First-principles data

r²SCAN gives Zr2InAl (space group No. 139) an electronic density of states near the Fermi level (within about 0.2 eV) of 0.615 states/eV per atom and an average electron speed at the Fermi level of 4.816 10⁵ m/s. r2SCAN+D3(BJ) predicts that an Y2PtGa2(0 1 0) slab (space group No. 12) (d_slab = 6.4 Å) has an electronic density of states near the Fermi level (within about 0.2 eV) of 0.806 states/eV per atom. r²SCAN predicts that AgInSn (space group R3m) has an electronic density of states near the Fermi level (within about 0.2 eV) of 0.407 states/eV per atom and an average electron speed at the Fermi level of 10.19 10⁵ m/s. HSE gives a TiAuZn2(1 1 0) slab (space group No. 216) (d_slab = 4.4 Å) an electronic density of states near the Fermi level (within about 0.2 eV) of 0.734 states/eV per atom. r2SCAN+rVV10 predicts that a La6GeTe5(0 1 0) slab (space group No. 12) (d_slab = 13.5 Å) has an electronic density of states near the Fermi level (within about 0.2 eV) of 0.610 states/eV per atom. MGGAC gives a SrNiSi3(1 0 0) slab (space group No. 107) (d_slab = 8.3 Å) (remark: doubtful) an electronic density of states near the Fermi level (within about 0.2 eV) of 0.381 states/eV per atom. r²SCAN predicts that a Ti6RhCu(1 0 0) slab (space group No. 139) (d_slab = 10.6 Å) has an electronic density of states near the Fermi level (within about 0.2 eV) of 1.140 states/eV per atom. WC gives RuPdP (space group F-43m) an electronic density of states near the Fermi level (within about 0.2 eV) of 0.410 states/eV per atom and an average electron speed at the Fermi level of 6.892 10⁵ m/s. r²SCAN predicts that PdCu2 (space group No. 139) has an electronic density of states near the Fermi level (within about 0.2 eV) of 0.263 states/eV per atom and an average electron speed at the Fermi level of 8.932 10⁵ m/s. r²SCAN gives a RuIrCu(1 1 0) slab (space group No. 129) (d_slab = 7.6 Å) an electronic density of states near the Fermi level (within about 0.2 eV) of 0.914 states/eV per atom. vdW-DF3-opt1 predicts that the (11-20) surface of TaWMo2P4 (space group P3m1) (6.4 Å film) has an electronic density of states near the Fermi level (within about 0.2 eV) of 0.861 states/eV per atom. r2SCAN+rVV10 gives a NbAlC(1 1 0) slab (space group No. 129) (d_slab = 4.4 Å) (remark: doubtful) an electronic density of states near the Fermi level (within about 0.2 eV) of 0.484 states/eV per atom. DFT-LDA gives the (11-20) surface of Au2InSn (space group R3m) (5.9 Å film) (remark: doubtful) an electronic density of states near the Fermi level (within about 0.2 eV) of 0.394 states/eV per atom. r²SCAN gives a film with its surfaces parallel to the (110) planes of Sr3CaZn2 (~8 Å thick) an electronic density of states near the Fermi level (within about 0.2 eV) of 0.959 states/eV per atom. GGA-PBEsol predicts that a GaAlAsSb(0 1 0) slab (space group No. 8) (d_slab = 13.3 Å) has an electronic density of states near the Fermi level (within about 0.2 eV) of 0.345 states/eV per atom. r²SCAN predicts that a Sc3RhGaAl2Sn2(0 1 0) slab (space group No. 38) (d_slab = 12.0 Å) has an electronic density of states near the Fermi level (within about 0.2 eV) of 0.436 states/eV per atom. GGA-PBEsol predicts that In5N3As2 (space group R-3m) has an electronic density of states near the Fermi level (within about 0.2 eV) of 0.257 states/eV per atom, a Voigt–Reuss–Hill shear modulus of 37.56 GPa, a Hill Young's modulus E_H of 101.1 GPa, an elastic stiffness coefficient c11 of 157.0 GPa, an elastic stiffness coefficient c12 of 96.62 GPa and an elastic stiffness coefficient c13 of 83.48 GPa. HSE gives UPtGe (space group No. 44) an electronic density of states near the Fermi level (within about 0.2 eV) of 0.400 states/eV per atom, a spin polarization P close to the Fermi level of 3.27 % and a maximum local spin moment of 2.012 Bohr magnetons. r2SCAN+SOC gives the (100) surface of AuAg4In (space group C2/m) (8.7 Å film) an electronic density of states near the Fermi level (within about 0.2 eV) of 0.272 states/eV per atom. GGA-PBEsol gives a film with its surfaces parallel to the (101) planes of BaPt4Al4 (~8 Å thick, indexed on the ordered crystal's axes, outermost Al replaced by In) an electronic density of states near the Fermi level (within about 0.2 eV) of 0.484 states/eV per atom. BEEF-vdW gives Gd2CCl (space group R-3m) an electronic density of states near the Fermi level (within about 0.2 eV) of 0.505 states/eV per atom, an average electron speed at the Fermi level of 3.554 10⁵ m/s, a spin polarization P close to the Fermi level of -33.39 % and a maximum local spin moment of 6.817 Bohr magnetons. GGA-PBEsol predicts that the (001) surface of La2PdAs (space group Cmcm) (6.5 Å film) has an electronic density of states near the Fermi level (within about 0.2 eV) of 0.896 states/eV per atom. HISS gives a Rh6NiAl5(0 1 0) slab (space group No. 65) (d_slab = 6.3 Å) an electronic density of states near the Fermi level (within about 0.2 eV) of 0.218 states/eV per atom, a spin polarization P close to the Fermi level of 15.00 % and a maximum local spin moment of 1.345 Bohr magnetons. GGA-PBEsol predicts that a film with its surfaces parallel to the (110) planes of LaNi3Zn2 (~12 Å thick, indexed on the ordered crystal's axes, outermost Ni replaced by Pt) has an electronic density of states near the Fermi level (within about 0.2 eV) of 0.618 states/eV per atom. v2-sregTM predicts that a (101) film of Zr6C2N (about 10 Å thick ({301} on the underlying tetragonal axes), with Ge for the outermost C) has an electronic density of states near the Fermi level (within about 0.2 eV) of 0.904 states/eV per atom. GGA-PBEsol gives a Sc2SiSe(10-10) slab (space group No. 166) (d_slab = 10.9 Å) an electronic density of states near the Fermi level (within about 0.2 eV) of 0.503 states/eV per atom. vdW-DF2 predicts that BaLa2Co (space group R-3m) has an electronic density of states near the Fermi level (within about 0.2 eV) of 0.929 states/eV per atom and an average electron speed at the Fermi level of 3.036 10⁵ m/s. GGA-PBEsol predicts that a Zr2AgAl2(1 0 0) slab (space group No. 127) (d_slab = 9.9 Å) has an electronic density of states near the Fermi level (within about 0.2 eV) of 0.792 states/eV per atom. GGA-PBEsol gives a Cu3Sn(3 1 1) slab (space group No. 221) (d_slab = 10.3 Å) an electronic density of states near the Fermi level (within about 0.2 eV) of 0.335 states/eV per atom. HISS gives a film with its surfaces parallel to the (11-20) planes of Ru2Co2NiAl5 (~8 Å thick, indexed on the ordered crystal's axes, outermost Al replaced by Si) an electronic density of states near the Fermi level (within about 0.2 eV) of 0.196 states/eV per atom and a spin polarization P close to the Fermi level of 20.15 %. HSE predicts that Hf3Ti2C2N3 (space group No. 44) has an electronic density of states near the Fermi level (within about 0.2 eV) of 0.243 states/eV per atom. r²SCAN gives a TiCu3(1 0 0) slab (space group No. 59) (d_slab = 8.5 Å) an electronic density of states near the Fermi level (within about 0.2 eV) of 0.738 states/eV per atom.